Computed values

1. PdAl₄Si in I4₁/amd, no. 141, (1 1 0) facet, film thickness 4.2 Å: DFT-LDA density of states within about 0.2 eV of the Fermi level 0.421 states/eV per atom